First-principles data

PBE predicts that the (010) surface of Ni2GeSi (Pmn21) (10.7 Å film) has a nearest-neighbor distance averaged over all atoms of 2.331 Å, a film thickness t from the outermost nuclear positions of 9.863 Å and a shortest nearest-neighbor distance of 2.269 Å.
PBEsol gives a bcc Ta(001) slab (10.0 Å film) a DOS near E$_{F}$ (about ±0.2 eV) of 0.861 states/eV per atom.
PBEsol gives FeCrOs$_{2}$Sb$_{6}$As$_{2}$ (#8) a net spin moment of 0.16 μB per atom.
PBE predicts that zinc-blende CdSe has a shear modulus (VRH average) of 14.93 GPa, an aggregate Young's modulus Y (VRH) of 40.35 GPa, a c$_{11}$ of 56.77 GPa, a c$_{12}$ of 39.42 GPa and a c$_{44}$ of 21.47 GPa. Experimentally, CdSe (F-43m) has a Young's modulus of 53 GPa (film, on GaSb (211)B substrate, nanoindentation). Experimentally, CdSe (P63mc) has a shear modulus of 15.3 GPa.
PBEsol gives an InCr$_{2}$(110) slab (#139) (6.4 Å film) a DOS near E$_{F}$ (about ±0.2 eV) of 1.111 states/eV per atom.
PBEsol gives the (110) surface of thortveitite (Sc2Si2O7) (C2/m) (15.4 Å film) an EA of 3.20 eV.
LDA (VWN) predicts that 1T-SnSe2 (P-3m1) has a calculated direct gap E$_{g}$,dir of 0.621 eV. In the lab, it shows a smallest direct gap of 1.62 eV (CdI2 type (C6), direct transition, optical absorption).
MACE-MPA-0 (machine-learned potential) gives DyMn2Si2 (I4/mmm) an enthalpy of formation of -0.67 eV/atom.
SevenNet-0 (machine-learned potential) gives BiCa$_{4}$SbO (#63) a bulk elastic modulus of 42 GPa.
PBE predicts that a neutral Al vacancy (next to 11 Al, 2 Cu and 2 Pt) in RuPtCu2Al8 (C222) (36-atom cell) has a DOS near E$_{F}$ (about ±0.4 eV) of 0.415 states/eV per atom.
PBEsol predicts that HfZr3Si4Se2S2 (I4mm) has a mean atomic volume of 17.2 Å³/atom.
HSE06@PBE gives NaLiNb2O6 (R3) a calculated bandgap of 6.04 eV.
PBEsol gives Zn substituting for Al in Heusler VMn2Al (Fm-3m) (1 in 8) (remark: doubtful) an a of 5.743 Å, an average distance from the impurity site to the 8 nearest atoms of 2.492 Å and a volume change per atom of 0.054 %.
EAM (force field) predicts that an AgZr$_{2}$(001) slab (#139) (11.9 Å film) has a surface energy per unit area of 1.96 J m-2.
vdW-DF-cx predicts that a ZrCo$_{2}$Si$_{2}$(100) slab (#139) (5.6 Å film) has a work function of 4.31 eV.
PBE gives AlGa$_{2}$P$_{3}$ (#156) a mean atomic volume of 20.9 Å³/atom.